Simulation summary

Q: What does r2SCAN give for F on O's site in amorphous In-Zn oxide (In:Zn = 1:3) (at an O site originally bonded to Zn at 1.93 Å, Zn at 2.02 Å, Zn at 2.03 Å, In at 2.11 Å) (remark: a learned potential made the glass; not checked against measurements; one site in one model; in a larger cell the conduction band may take its electrons)?
A: The transition level below conduction band (+1/-1) is -0.91 eV.